* Hf2Ru3N5 (I4/mmm): DFT-r2SCAN net magnetic moment μ 0.22 Bohr magnetons per atom
* Hg2AgMgTe4 (Ama2): HSEsol volume per atom 32.7 Å³ per atom